Computed values

| formula | system | theory | remark | result |
|---|---|---|---|---|
| Zn(C2H5)2 adsorbed on Mo(110) with a precoverage of 3.6 N(CH3)2 nm⁻² | supercell area of 1.12 nm² | RPBE//rev-vdW-DF2 | the same calculation in rev-vdW-DF2 missed its lab check on clean surfaces; the layer rearranges into a higher form than its reference, and a lower one may exist; an adsorbed state may be short-lived | adsorbate binding energy (negative = attractive) 1.60 eV |
| H2 adsorbed on Ir(111) precovered with 1.2 (Cp) per nm² | 1.61 nm² cell | RPBE//rev-vdW-DF2 | the same calculation in rev-vdW-DF2 missed its lab check on clean surfaces | adsorbate binding energy (negative = attractive) 0.01 eV |
| Al(CH3)3 adsorbed on Ru(0001) precovered with 3.1 Me-amd per nm² | 1.59 nm² cell, Me-amd: N,N'-dimethylacetamidinate | optB88-vdW//rev-vdW-DF2 | the same calculation in rev-vdW-DF2 missed its lab check on clean surfaces; a pose with a barely broken bond is lower; an adsorbed state may be short-lived; it may split as it lands | adsorbate binding energy (negative = attractive) -0.64 eV |
| TiI4 adsorbed on bare monoclinic HfO2(-111) | coverage 0.76 per nm², intact | HSE06-D3//r2SCAN+rVV10 | not checked against measurements; at best metastable, as a reacted form is lower in r2SCAN+rVV10 | electronic adsorption energy ΔE_ads, exothermic negative -3.97 eV |